DFT results

According to LDA, a two-dimensional structure of TiMo2S3Se3 in Cm (N = 2 layers) (remark: doubtful) has an electron affinity of 5.86 eV.